[optB86b-vdW] GaAlIn₂P₂Sb₂ in Cm, monoclinic (remark: doubtful: it includes the strain energy of another functional's geometry): E_mix (ref. InAlPSb and InGaPSb, both Cm) = -6.548 meV/atom